Simulation summary

- O at the Σ13 (510)[001] symmetric tilt grain boundary in bcc Mo, A = 0.76 nm² per solute: RPBE (remark: the same calculation in r2SCAN missed its lab check) min E<sub>seg</sub> vs. interstitial solute in bulk Mo (E<sub>seg</sub> < 0: segregation favored) -2.42 eV
- nitrogen at the coincidence-lattice interface of molybdenum (110) with the titanium-terminated (111) face of TiN, most stable interstitial site, one solute atom per 0.98 nm², matched at 14:13 surface cells, rotated by 0.8°, TiN strained by 0.2% and -2.7%: DFT-r2SCAN (remark: not checked against measurements; an idealized interface, with no sites tried inside the TiN) energy change on moving the solute from an interstitial site in bulk Mo to the segregation site -2.86 eV
- C segregant at the N-terminated Mo(110)/WC-type TaN(0001) coincidence interface, 1.05 nm² of interface per solute atom, surface cell ratio 15:14, relative rotation 0.4°, residual TaN strain 1.4% / -0.7%: DFT-r2SCAN (remark: not checked against measurements; an idealized interface, with no sites tried inside the TaN) min E<sub>seg</sub> vs. interstitial solute in bulk Mo (E<sub>seg</sub> < 0: segregation favored) -2.09 eV
- O-segregated Mo(110)/wz-AlN(000-1) coincidence interface, N-terminated, 0.84 nm² of interface per solute atom, surface cell ratio 6:5, relative rotation 19.5°, residual AlN strain 1.4% / -0.6%: DFT-r2SCAN (remark: not checked against measurements; an idealized interface, with no sites tried inside the AlN; a lower, rearranged form isn't counted) min E<sub>seg</sub> vs. interstitial solute in bulk Mo (E<sub>seg</sub> < 0: segregation favored) -2.23 eV
- interfacial C in the Mo(110)/Si<sub>3</sub>N<sub>4</sub>(0001) coincidence interface (beta polymorph of Si<sub>3</sub>N<sub>4</sub>), 1.05 nm² of interface per solute atom, surface cell ratio 15:2, relative rotation 19.5°, residual Si<sub>3</sub>N<sub>4</sub> strain 3.6% / 1.5%: DFT-r2SCAN (remark: not checked against measurements; an idealized interface, with no sites tried inside the Si3N4) min E<sub>seg</sub> vs. interstitial solute in bulk Mo (E<sub>seg</sub> < 0: segregation favored) -1.68 eV